Computed values

Within r2SCAN, Ti_Mo substitution at the coincidence-site-lattice interface between tetragonal MoSi$_{2}$(110) and bcc Ta(110) (most favourable solute site, one atom per 1.06 nm² of interface, 3:7 surface-cell matching, twisted by 24.7°, Ta lattice strained 1.4% and -3.1%) (remark: an idealized interface, with no sites tried inside the Ta) is found to have a distance from the Ti solute to the nearest Si atom of 2.60 Å, a distance from the Ti solute to the nearest Ta atom of 2.70 Å, a distance from the Ti solute to the nearest Mo atom of 3.07 Å, a Bader charge of the titanium solute of 1.16 e, a Hirshfeld magnetic moment on the Ti solute atom of 0.00 μB and a titanium solute atomic volume from Voronoi analysis of 14.1 Å^3.